(2×1) Si(100) with one fluorine atom chemisorbed on each atom of the surface dimers, etch step (*Si)2SiF2 + HCl(g) → (*Si)SiClF2 + *SiH (HCl breaking the Si-Si back bond; once the site has reacted with 1 F2), cell area 1.18 nm² / r2SCAN+rVV10 / change Δp in the outward component of the cell's electric dipole moment from the starting surface to the activated complex 0.06 e Å / transition-state Hirshfeld charge of the reacting chlorine atom 0.01 e / transition-state Hirshfeld charge of the reacting hydrogen atom 0.01 e / change Δp in the outward component of the cell's electric dipole moment from the starting surface to the final state with products adsorbed 0.10 e Å